Computed values

CsLuTi2O6 (space group #38), 1.5 GPa | DFT-r2SCAN | hole conductivity effective mass (directional harmonic mean) 1.524 m_0